First-principles data

Task: estimate the r2SCAN+rVV10 result for 4H-SiC(000-1), with one H on each top C atom, after replacing 6.1 H per nm² by I (0.98 nm² cell) (remark: on the hexagonally stacked one of this polytype's two terraces).
Answer: number of broken back bonds per cell 0